Calculated properties

Crystal & Symmetry & Method & Volume [Å³ per atom] \\
\hline
Ca2Ag3Ga & R-3m & BEEF-vdW & 23.0 \\